intermediate of the gas-phase protolysis PtCl2(CO)2 + CH3CH(CH3)OH → Pt(CH3CH(CH3)O)Cl(CO)2 + HCl, singlet electronic state, H still bonded to O and Pt newly bonded to O, no other reacting bonds present
functional: PBE0-D3(BJ)//ωB97X-D3(BJ)
remark: not checked against measurements
H$_{rel}$ (298 K, separated reactants as zero): 57.6 kJ mol⁻¹

dissociative ionization of gaseous WCl$_{5}$(SH) into WCl$_{4}$(SH) + Cl⁺ + 2 e⁻ by electron impact
functional: PBE0-D3(BJ)//ωB97X-D3(BJ)
remark: not checked against measurements
thermodynamic threshold (T = 0 K): 14.82 eV